## CuTiO₂ [Pmma]
r²SCAN+U results
density: 5.04 g/cm³
energy above competing phases: 111 meV/atom
states at Fermi level: 0.11 per eV per atom